Computed values

According to PBEsol ΔSCF on r2SCAN+rVV10 geometries, a surface F atom (bonded to Si, and to Zr of the adsorbate; 0.5 Å below the adsorbate-free surface's top heavy atom) beside intact adsorbed Zr(NMe2)4 on (101)-oriented α-cristobalite SiO2 with 4.9 × 10¹⁴ surface F atoms/cm² (coverage 0.61 per nm²) (remark: its lab check passed, but had no case like this; at best metastable, as a reacted form is lower) has a core-level F 1s binding energy (from the vacuum level of the adsorbate-free surface, calibrated to one measured line) of 691.45 eV.
According to HSE06 ΔSCF on r2SCAN+rVV10 geometries, an F atom (in F3S; bonded to S; F-S 1.56 Å; one of 2 alike) of reacted SF6 (split into F3S (on N), F (on N) and 2 × F (on Ga)) on clean GaN(10-10) slab (coverage 1.01 per nm²) (remark: its lab check passed, but had no case like this; other products may be lower; less sure, as electrons probably drifted into a level that the hole pulls down) has a core-level F 1s binding energy (from the vacuum level of the adsorbate-free surface, calibrated to one measured line) of 692.19 eV.
According to r2SCAN ΔSCF on r2SCAN+rVV10 geometries, an F atom (bonded to C) of intact adsorbed CF on Ru(0001) with one fcc-bound H atom per top-layer Ru atom (coverage 0.99 per nm²) (remark: its lab check passed, but had no case like this; at best metastable, as a reacted form is lower; a bond of the surface opens) has a core-level F 1s binding energy (from the Fermi level, calibrated to one measured line) of 685.92 eV.
At the PBEsol ΔSCF on r2SCAN+rVV10 geometries level, an F atom (in F3S; bonded to S; F-S 1.59 Å) of reacted SF4 (split into F3S (on Ge) and F (on Si)) on Si0.5Ge0.5(100)-(2×1), with one H on each dimer atom (coverage 0.82 per nm²) (remark: its lab check passed, but had no case like this; one random arrangement of the alloy; other products may be lower; less sure, as electrons probably drifted into a level that the hole pulls down) shows a core-level F 1s binding energy (from the vacuum level of the adsorbate-free surface, calibrated to one measured line) of 690.97 eV.